Q: What does rev-vdW-DF2 give for Hf in place of one Ru atom in the top plane of the Ru(0001) surface?
A: The height of Hf above the clean surface's top atoms is 0.32 Å, the displacement of Hf from the lattice site is 0.32 Å, the distance from Hf to the nearest Ru is 2.78 Å, the Bader charge of Hf is 1.34 e and the largest displacement of a host atom is 0.06 Å.

Task: estimate the DFT (r2SCAN) result for Sn on B's site in cubic BAs [F-43m].
Answer: Bader charge of the Sn atom (defect charge +1) 0.81 e

Q: What does r2SCAN+rVV10 give for a substrate-free ZrO₂ film 3 cation layers thick, cut parallel to the (100) plane of the antipolar Pbca crystal (bare slab, Miller indices for a 10.1 × 5.3 × 5.1 Å cell) (remark: not checked against measurements; it may have no barrier to the lower form; only metastable)?
A: The surface stress along the cell's 5.08 Å edge (positive if tensile) is -1.12 N/m, the surface stress perpendicular to the cell's 5.08 Å edge (positive if tensile) is -0.62 N/m and the magnitude of the shear surface stress along the cell's 5.08 Å edge is 0.46 N/m.

Q: What does PBEsol (partly with r2SCAN force constants) + T-matrix and Boltzmann transport give for substitutional Ga on the Sn site in tetragonal rutile tin dioxide (charge state -1, free-carrier scattering neglected, defect concentration 1 × 10²⁰ cm⁻³, directionally averaged) (remark: the same calculation in r2SCAN missed its lab check on dopants that give free carriers; the defect's scattering is probably a little low)?
A: The lattice thermal conductivity at 200 K is 56.4 W/(m K), the lattice thermal conductivity at 400 K is 25.4 W/(m K) and the lattice thermal conductivity at 600 K is 16.2 W/(m K).